* ordered CaZr0.5Ti0.5O3 (space group Amm2): PBE (remark: doubtful) harmonic mean of the directional hole effective masses 1.694 m0
* Ba3ZrTi2O9 (space group P4/mmm): r²SCAN (remark: doubtful) harmonic mean of the directional hole effective masses 1.293 m0
* 1T-hafnium disulfide: GLLB-SC harmonic mean of the directional hole effective masses 0.739 m0
* In6TeSe2S3 (space group Cm), uniaxial ε_[100] = -3.6%, ε⊥ = 0: PBE+D3(BJ) harmonic mean of the directional hole effective masses 0.204 m0, strain energy Es 7.963 meV atom⁻¹, longitudinal stress in uniaxial tension (+) or compression (−) -2.519 GPa
* cesium thallium trichloride (space group Fm-3m): PBE harmonic mean of the directional hole effective masses 0.650 m0
* w-boron nitride: revPBE harmonic mean of the directional hole effective masses 0.696 m0
* ordered MgIn0.5Al1.5O4 (space group Cm), -1.6% equibiaxial strain in (100): PBEsol harmonic mean of the directional hole effective masses 3.849 m0, strain energy Es 6.234 meV atom⁻¹, average in-plane stress (σxx + σyy)/2 (tensile > 0) -5.889 GPa
* GeTeO4 (space group Cmmm): LDA harmonic mean of the directional hole effective masses 0.554 m0
* SnGe2O6 (space group C222), pressurized to 4 GPa: PBE (remark: doubtful) harmonic mean of the directional hole effective masses 3.330 m0
* magnesium germanium phosphide (space group I-42d), fixed MgSiP2 cell: PBE harmonic mean of the directional hole effective masses 0.285 m0
* sulfur (space group P3_221), pressurized to 3 GPa: PBE+D3(BJ) harmonic mean of the directional hole effective masses 0.527 m0
* ordered Hf0.75Ti0.25O2 (space group Amm2), fixed Hf3ZrO8 cell: r²SCAN (remark: doubtful) harmonic mean of the directional hole effective masses 1.565 m0
* gallium selenide, sheet: PBEsol harmonic mean of the directional hole effective masses 3.053 m0, mean 2D Young's modulus 71.26 N/m
* 2H-gallium phosphide: PBE harmonic mean of the directional hole effective masses 0.241 m0; vs expt.: GaP (F-43m): hole mass 0.5 m_e (mean value)
* PbZr3O4Cl6 (space group Fm-3m), pressurized to 12 GPa: PBEsol (remark: doubtful) harmonic mean of the directional hole effective masses 1.592 m0
* bismuth(III) sulfide (space group Pnma), uniaxial ε_[010] = +2%, ε⊥ = 0: LDA harmonic mean of the directional hole effective masses 1.651 m0
* sphalerite-type cadmium telluride, pressurized to 2 GPa: PBE harmonic mean of the directional hole effective masses 0.156 m0; vs expt.: CdTe (zincblende, F-43m) at ambient pressure: hole mass 0.63 m_e (300 K)
* cubic potassium hexachlorotellurate, pressurized to 1 GPa: LDA harmonic mean of the directional hole effective masses 1.387 m0
* ordered AlP0.5As0.5 (space group P3m1), [0001]–[1-100] shear strain: +1.2%: PBEsol+D3(BJ)-ATM harmonic mean of the directional hole effective masses 0.358 m0, strain energy Es 0.312 meV atom⁻¹, shear stress 0.394 GPa
* In2BAl2N5 (space group R3m): LDA harmonic mean of the directional hole effective masses 0.558 m0
* In2PCl (space group P-6m2): rev-vdW-DF2 harmonic mean of the directional hole effective masses 1.268 m0
* ZnScAlO4 (space group Imma): r²SCAN (remark: doubtful) harmonic mean of the directional hole effective masses 1.157 m0
* strontium aluminum niobate (space group P4/mmm), -2% equibiaxial strain in (100): r²SCAN (remark: doubtful) harmonic mean of the directional hole effective masses 1.266 m0
* AgTlTeO3 (space group Iba2), [100]–[010] shear strain: +1.12%: rev-vdW-DF2 harmonic mean of the directional hole effective masses 4.446 m0, strain energy Es 0.049 meV atom⁻¹, shear stress 0.084 GPa
* Li7TaO6 (space group R3), uniaxial strain ∥ [1-100]: +1.5%: PBE harmonic mean of the directional hole effective masses 1.171 m0
* Ta2O5 (space group Cmmm), -1.5% biaxial strain in the (001) plane: PBE harmonic mean of the directional hole effective masses 2.198 m0, strain energy Es 12.20 meV atom⁻¹, average in-plane stress (σxx + σyy)/2 (tensile > 0) -9.176 GPa
* gamma-copper(I) bromide (space group F-43m): revTPSS harmonic mean of the directional hole effective masses 0.503 m0; vs expt.: hole mass 1.4 m_e
* hafnium silicate (space group P2), uniaxial ε_[010] = -2.25%, ε⊥ = 0: PBEsol (remark: doubtful) harmonic mean of the directional hole effective masses 2.574 m0
* W3S5Te, sheet: PBE harmonic mean of the directional hole effective masses 0.471 m0
* Cs2CdSeSO6 (space group R3m), at 4.5 GPa: PBEsol (remark: doubtful) harmonic mean of the directional hole effective masses 2.041 m0
* ScGaInAlO6 (space group Cm), uniaxial strain ∥ [010]: +0.8%: PBEsol (remark: doubtful) harmonic mean of the directional hole effective masses 1.937 m0
* ordered Sn0.4Si0.6C (space group P3m1): optB88-vdW harmonic mean of the directional hole effective masses 0.547 m0